With transition-state theory on PBE0-D3(BJ), we obtain for the gas-phase reaction CoCl2 + H2 → CoHCl + HCl (remark: not checked against measurements; the saddle lies below the separated products; oxidative addition wasn't searched) a log10 of the pseudo-first-order rate constant in s⁻¹ at 100 Pa of co-reactant and 200 °C of -8.1, a log10 of the pseudo-first-order rate constant in s⁻¹ at 100 Pa of co-reactant and 300 °C of -5.7 and a log10 of the pseudo-first-order rate constant in s⁻¹ at 100 Pa of co-reactant and 400 °C of -4.1.